compound; symmetry; case; functional; remark; result
wurtzite aluminum nitride; -; substitutional silicon impurity at the aluminum site paired with an aluminum vacancy, net spin 2 μB at charge 0 and 1 μB at charge -1; hybrid DFT (HSE06); such values missed their lab check; PL band width W(0 K) for hole capture by the -1 state 0.46 eV
tetragonal SrTiO3; I4/mcm; Co on Ti's site, net spin 4 μB at charge -1 and 3 μB at charge -2; DD-r2SCAN; "depends on the cell's size; may include a distortion of the host itself; such values missed their lab check"; "0 K emission peak width (FWHM) for capture of a CBM electron by the -1 charge state 0.56 eV; PL band width W(0 K) for hole capture by the -2 state 0.51 eV"
α-aluminium oxide; R-3c; substitutional silver impurity at the aluminum site, net spin 1 μB at charge -1 and 0 μB at charge -2; hybrid DFT (HSE06); such values missed their lab check; "0 K emission peak width (FWHM) for capture of a CBM electron by the -1 charge state 0.63 eV; PL band width W(0 K) for hole capture by the -2 state 0.59 eV"